r2SCAN+D3(BJ) run on Na2HOCl (space group P21/m) (remark: doubtful: it includes the strain energy of another functional's geometry) finished: E_f = -1.7 eV/atom
DFT-PBEsol run on KNaPH (space group P3m1) finished: E_f = -0.3 eV/atom
DFT-HSE06 run on Mn2FeZn (space group P4/mmm) (remark: doubtful: it relaxed to a cell whose proportions differ from the given one's by over 8%) finished: E_f = 0.0 eV/atom
DFT-PBEsol run on scheelite-type CaMoO4 (space group I41/a) finished: E_f = -2.6 eV/atom [measured: formation enthalpy -1544.6 kJ/mol (298 K)]
DFT-PBEsol run on LaNi2PN (space group Cmcm) finished: E_f = -0.9 eV/atom
DFT-PBEsol run on Sr2CdO3 (space group Immm) finished: E_f = -2.2 eV/atom
mBEEF run on Ag8In (space group I4/mmm) finished: E_f = 0.0 eV/atom
DFT (LDA) run on Zr2AlIn (space group Pmmm) finished: E_f = -0.4 eV/atom
r2SCAN+rVV10 run on Rb3Cu2I5 (space group Immm) finished: E_f = -1.3 eV/atom
rev-vdW-DF2 run on Na2InSbI6 (space group R3) (remark: doubtful: it includes the strain energy of another functional's geometry) finished: E_f = -1.0 eV/atom
PET-OMat-S (machine-learned potential) run on NaMgLa2 (space group Pmm2) finished: E_f = 0.1 eV/atom
PET-OMAD-S (machine-learned potential) run on NaZnP (space group P-6m2) finished: E_f = -0.4 eV/atom
DFT (LDA) run on BaAg2GeS2Te2 (space group C2) finished: E_f = -0.6 eV/atom
PET-OMat-S+D3(BJ) (machine-learned potential) run on BiSb3S4TeSe (space group Cm) finished: E_f = -0.3 eV/atom
DFT-HSE06 run on InRhTe2 (space group R-3m) (remark: doubtful: it includes the strain energy of another functional's geometry) finished: E_f = -0.3 eV/atom
DFT-PBEsol run on MoPd3 (space group Pmmn) finished: E_f = -0.1 eV/atom